Calculated properties

harmonic transition-state theory on rev-vdW-DF2 gives the reaction CH2CHC(C)O* → CHCHC(C)O* + H* on Mo(321) (remark: this method missed its lab check on barriers) a log10 of the forward rate constant in s⁻¹ (200 °C) of 10.9, a log10 of the forward rate constant in s⁻¹ (300 °C) of 11.3, a log10 of the forward rate constant in s⁻¹ (400 °C) of 11.5 and a log10 of the backward rate constant in s⁻¹ (300 °C, per site at unit coverages) of 4.9. harmonic transition-state theory on r2SCAN+rVV10//rev-vdW-DF2 predicts that the reaction WO((CH3)3CN)* → WO* + (CH3)3CN* on W(110) (remark: the same calculation in rev-vdW-DF2 missed its lab check on barriers; an earlier saddle may be higher) has a log10 of the forward rate constant in s⁻¹ (200 °C) of 3.3, a log10 of the forward rate constant in s⁻¹ (300 °C) of 4.9, a log10 of the forward rate constant in s⁻¹ (400 °C) of 6.0 and a log10 of the backward rate constant in s⁻¹ (300 °C, per site at unit coverages) of 4.6.